Crystal, Symmetry, System, Functional, Result
C12H4F4I2O2, P-1, -, rVV10, Hill-averaged shear modulus GH 4.52 GPa; aggregate Young's modulus Y (VRH) 12.15 GPa; Poisson's ratio from the Hill-averaged bulk and shear moduli 0.345
TiNi3, P2_1/m, -, MACE-MPA-0 (machine-learned potential), Hill-averaged shear modulus GH 71.82 GPa; aggregate Young's modulus Y (VRH) 188.8 GPa; Poisson's ratio from the Hill-averaged bulk and shear moduli 0.314; longitudinal sound velocity vl (polycrystalline) 5.831 km s⁻¹; transverse sound velocity vt of the polycrystalline aggregate 3.035 km s⁻¹; Debye characteristic temperature from elastic data 442.6 K
AlB4P5, R3m, -, PET-MAD-S 1.6 (machine-learned potential), Hill-averaged shear modulus GH 107.1 GPa; aggregate Young's modulus Y (VRH) 256.4 GPa; elastic stiffness c11 284.6 GPa; elastic stiffness c12 50.70 GPa; elastic stiffness c13 62.80 GPa; elastic stiffness c33 353.1 GPa
La2RhIn4Si2, I4/mmm, -, MACE-MPA-0 (machine-learned potential), Hill-averaged shear modulus GH 36.97 GPa; aggregate Young's modulus Y (VRH) 93.64 GPa; elastic stiffness c11 111.5 GPa; elastic stiffness c12 42.42 GPa; elastic stiffness c13 44.39 GPa; elastic stiffness c33 116.0 GPa
TbCo4Au, F-43m, -, PET-OMat-S (machine-learned potential), Hill-averaged shear modulus GH 48.68 GPa; aggregate Young's modulus Y (VRH) 130.5 GPa; elastic stiffness c11 195.8 GPa; elastic stiffness c12 106.6 GPa; elastic stiffness c44 51.62 GPa; Poisson's ratio from the Hill-averaged bulk and shear moduli 0.341
Ni3AuN, Pm-3m, -, SevenNet-0 (machine-learned potential), Hill-averaged shear modulus GH 43.70 GPa; aggregate Young's modulus Y (VRH) 118.5 GPa; frequency of the highest optical mode at Γ in the computed cell 605.6 cm^-1; Poisson's ratio from the Hill-averaged bulk and shear moduli 0.356; longitudinal sound velocity vl (polycrystalline) 4.131 km s⁻¹; transverse sound velocity vt of the polycrystalline aggregate 1.951 km s⁻¹
GaAl3P3As, R3m, cell parameters taken from GaAl3P3Sb, MACE-MPA-0 (machine-learned potential), Hill-averaged shear modulus GH 42.94 GPa; aggregate Young's modulus Y (VRH) 107.1 GPa; elastic stiffness c11 134.3 GPa; elastic stiffness c12 42.11 GPa; elastic stiffness c13 34.72 GPa; elastic stiffness c33 143.2 GPa
Fr2PdH4, I4/mmm, -, DFT-r2SCAN, Hill-averaged shear modulus GH 4.57 GPa; aggregate Young's modulus Y (VRH) 12.17 GPa; elastic stiffness c11 14.61 GPa; elastic stiffness c12 9.36 GPa; elastic stiffness c13 9.37 GPa
La3CuSnS7, P63, -, SevenNet-0 (machine-learned potential), Hill-averaged shear modulus GH 20.21 GPa; aggregate Young's modulus Y (VRH) 53.22 GPa; elastic stiffness c11 82.29 GPa; elastic stiffness c12 32.71 GPa; elastic stiffness c13 39.09 GPa; elastic stiffness c33 55.06 GPa
Nb2VCr, P4/mmm, -, MACE-MPA-0 (machine-learned potential), Hill-averaged shear modulus GH 28.16 GPa; aggregate Young's modulus Y (VRH) 80.60 GPa; elastic stiffness c11 329.9 GPa; elastic stiffness c12 128.1 GPa; elastic stiffness c13 132.0 GPa; elastic stiffness c33 312.5 GPa
Ca4Ni4Pb, C2/m, -, MACE-MPA-0 (machine-learned potential), Hill-averaged shear modulus GH 24.19 GPa; aggregate Young's modulus Y (VRH) 61.52 GPa; Poisson's ratio from the Hill-averaged bulk and shear moduli 0.272; longitudinal sound velocity vl (polycrystalline) 3.932 km s⁻¹; transverse sound velocity vt of the polycrystalline aggregate 2.201 km s⁻¹; Debye characteristic temperature from elastic data 259.3 K
MgCd2ZnS4, P-42m, cell parameters taken from MgCd2ZnSe4, PET-MAD-S 1.6 (machine-learned potential), Hill-averaged shear modulus GH 21.96 GPa; aggregate Young's modulus Y (VRH) 53.73 GPa; elastic stiffness c11 52.09 GPa; elastic stiffness c12 22.25 GPa; elastic stiffness c13 22.94 GPa; elastic stiffness c33 50.97 GPa